Computed values

Calculations on Ag-site Au (Au_Ag) in orthorhombic Al3Cu4Ag [Pmma, no. 51] (1 of 4 replaced) with BEEF-vdW yield a DOS within ~0.4 eV of E_F of 0.236 states/eV per atom.
Calculations on a neutral vacancy on the Al sublattice (V_Al) (site 3 of 3) in orthorhombic Al3GaIn3As7 [Imm2, no. 44] (28-atom supercell, referenced to the pure elements) with PBEsol yield an E_f of 3.6 eV.